DFT results

Formula & Symmetry & System & Functional & Result \\
\hline
CsCl-type TiRu & - & (111) surface & r²SCAN & vacuum work function 3.83 eV \\
Sc3TeS & P21/m & (001) surface & r²SCAN & surface energy 0.94 J/m^2 \\
Li₂CuSn & Fm3̄m, no. 225 & (210) surface & r²SCAN & vacuum work function 3.44 eV \\
TeSeO₄ & Ima2, no. 46 & - & DD-r2SCANH with spin-orbit coupling & theoretical band gap E_g 4.97 eV \\
Na₄MgSi₂Se₆ & C2, no. 5 & - & r2SCANh & formation energy -1.16 eV atom⁻¹ \\
CaMg(AsO₄)F & C2/c, no. 15 & (100) surface & r²SCAN & surface energy 0.61 J/m^2 \\
Ag2Ta4O11 & R-3c & - & r²SCAN & rigidity modulus 46 GPa; modulus of elasticity 128 GPa \\
KPN₂ & I4̄2d, no. 122 & - & r2SCAN+rVV10 & crystal density 3.32 g/cm^3; energy above the lowest-energy combination of other phases -84 meV/atom; cohesive energy per atom 4.29 eV atom⁻¹ \\